Simulation summary

When Al8P7N in R3m is calculated with LDA, the electron effective mass is 0.34 m_e.